Calculated properties

At the r2SCAN meta-GGA level, Ti6NiSn2 (P-62m) shows a bulk modulus of 117 GPa.
At the r2SCAN meta-GGA level, KCu4AsS4 (#4) shows a bulk modulus of 47 GPa.
At the r2SCAN meta-GGA level, BaAg3Al5 (Cmcm) shows a bulk modulus of 71 GPa.
At the r2SCAN meta-GGA level, MgPd2 (C2/m) shows a bulk modulus of 129 GPa.